DFT results

Calculations on an O atom (bonded to 1 Ga and 2 Zn; 2.92 Å from the defect) at interstitial H (charge +1; as a hydroxyl; nearest metals Ga at 2.2 Å, Zn at 2.3 Å, Zn at 2.4 Å, In at 3.1 Å and Ga at 3.1 Å) in low-density amorphous structure of InGaZnO₄ at 4.75 grams per cubic centimetre with r2SCAN (remark: such values missed their lab check; a learned potential made the glass; includes a lasting rearrangement of the glass) yield a quadrupole coupling C_Q of ¹⁷O of 5.04 MHz and a field-gradient asymmetry η of 0.09.